Calculations on Na2FeO2 (space group P-3m1, No. 164) with DFT (LDA) (remark: not the ground state) yield a net magnetization of 0.91 μB/atom.
Calculations on Rb2CsKAg4S4 (space group C2/m, No. 12) with DFT-HSE06 yield a lattice parameter a of 21.22 angstrom, a lattice parameter b of 4.393 angstrom, a c-axis lattice parameter of 7.642 angstrom, a mass density of 4.499 g/cm^3, a mean nearest-neighbor separation of 2.856 angstrom and a ∠(a, c) of the conventional cell of 110.8 deg.